Calculated properties

With r²SCAN+rVV10, we obtain for BaCu2Se2 (Pnma) a lattice thermal conductivity in its best direction at 300 K by the Boltzmann equation in r2SCAN of 1.01 W/(m K).